Calculated properties

tetragonal TlGaTe2 (thallium gallium telluride) in I4/mcm, #140
functional: r2SCAN, of the electrons alone, at long wavelengths
double refraction: 0.161
RI: 3.430

SrPb2F6 in Immm
functional: HSE06, of the electrons alone, at long wavelengths
double refraction: 0.012
RI: 1.644

monoclinic BiTeCl (bismuth tellurochloride) in P2_1/m, #11
functional: r2SCAN, of the electrons alone
double refraction: 0.673
RI: 2.812

orthorhombic Cs2SnP2 (cesium tin phosphide) in Ibam, #72
functional: r2SCAN, of the electrons alone, at long wavelengths
double refraction: 0.481
RI: 2.309

Ra2SrCl6 in P-3m1
functional: r2SCAN, of the electrons alone
double refraction: 0.001
RI: 1.664

monoclinic TlBiCl4 (thallium bismuth chloride) in P2/c, #13
functional: r2SCAN, of the electrons alone, at long wavelengths
double refraction: 0.101
RI: 1.977

tetragonal KAlTe2 (potassium aluminum telluride) in I4/mcm, #140
functional: r2SCAN, of the electrons alone, at long wavelengths
double refraction: 0.288
RI: 2.390

monoclinic InTeCl (indium telluride chloride) in C2/m, #12
functional: r2SCAN, of the electrons alone, at long wavelengths
double refraction: 0.415
RI: 2.360